Simulation summary

compound & symmetry & method & remark & volume [Å³/atom] \\
\hline
Ti$_5$Si & Cmmm & DFT-PBEsol & doubtful: it relaxed to a cell whose proportions differ from the given one's by over 8% & 15.6 \\
Pb2HfSe4 & I4/mmm & hybrid DFT (HSE06) & - & 28.7 \\